First-principles data

Mg2In4AlZnSn4 [I222, no. 23] / r2SCAN+rVV10 / formation energy per atom 0.0 eV atom⁻¹
CuSnSb2 [I-42d, no. 122] / DFT-PBEsol / formation energy per atom 0.1 eV atom⁻¹
Rh2ZnIn2 [P4/mbm] / DFT-PBEsol / formation energy per atom -0.4 eV atom⁻¹
MgZrRh [P4/nmm, no. 129] / r2SCAN+D3(BJ)-ATM / formation energy per atom -0.6 eV atom⁻¹
Tl2MnBr2Cl4 [I4/mmm, no. 139] / DFT-PBEsol / formation energy per atom -1.0 eV atom⁻¹
Ti4WCo3 [P4/mmm, no. 123] / DFT-PBEsol / formation energy per atom -0.3 eV atom⁻¹
ordered Mg0.5Cd0.5I2 [P2/m, no. 10], 2D slab, 1-layer slab / r2SCAN+D3(BJ) / formation energy per atom -1.1 eV atom⁻¹
GaAl3P3Bi [R3m] / vdW-DF2 / formation energy per atom -0.5 eV atom⁻¹
Pt3Cu4 [I4/mmm, no. 139] / r2SCAN+SOC (remark: doubtful: it includes the strain energy of another functional's geometry) / formation energy per atom -0.1 eV atom⁻¹
Sn3S3Se2Te [Cm] / r2SCAN+rVV10 (remark: doubtful: it includes the strain energy of another functional's geometry) / formation energy per atom -0.4 eV atom⁻¹
CdHg6SeTe4S2 [Cm, no. 8] / DFT-PBEsol / formation energy per atom -0.2 eV atom⁻¹
Rh3CoNi12 [P4/mmm, no. 123] / PET-OMat-S (machine-learned potential) / formation energy per atom 0.0 eV atom⁻¹
Tl2ZnSnSe4 [I-42m, no. 121] / BEEF-vdW (remark: doubtful: it includes the strain energy of another functional's geometry) / formation energy per atom -0.5 eV atom⁻¹
Ta4FeCo [I422] / DFT-HSE06 (remark: doubtful: it includes the strain energy of another functional's geometry) / formation energy per atom 0.1 eV atom⁻¹
CaMgTi4O8 [Amm2, no. 38] / DFT-PBEsol / formation energy per atom -3.0 eV atom⁻¹
Pt4Zn2InGa [Amm2] / DFT-r2SCAN / formation energy per atom -0.5 eV atom⁻¹
TaSe2 [Cmce] / HSE06+D3(BJ) (remark: doubtful: it includes the strain energy of another functional's geometry) / formation energy per atom -0.9 eV atom⁻¹
Bi2Se3O10 [C2/c, no. 15] / DFT-r2SCAN (remark: doubtful: it includes the strain energy of another functional's geometry) / formation energy per atom -1.0 eV atom⁻¹
HgAsP [R3m] / MACE-MPA-0 (machine-learned potential) / formation energy per atom 0.0 eV atom⁻¹
IrPTe [Pca2_1, no. 29] / PET-OMAD-S (machine-learned potential) / formation energy per atom -0.5 eV atom⁻¹
Hf4NbMoC6 [Amm2, no. 38] / DFT-r2SCAN / formation energy per atom -0.7 eV atom⁻¹
ordered K0.25Rb0.75LiTe [I4mm, no. 107] / PET-OMat-S (machine-learned potential) / formation energy per atom -1.1 eV atom⁻¹
Ta3VFe4P4 [Pm] / DFT-PBEsol / formation energy per atom -0.9 eV atom⁻¹
Ti4NbMoSi2 [Pm, no. 6] / DFT-r2SCAN / formation energy per atom -0.5 eV atom⁻¹